First-principles data

[PET-OMat] ScAs (space group Fm-3m): temperature derivative of pressure at constant volume and 300 K from a machine-learned interatomic potential = 2.94 MPa/K
[PET-OMat] CeMgHg2 (space group Fm-3m): temperature derivative of pressure at constant volume and 300 K from a machine-learned interatomic potential = 3.09 MPa/K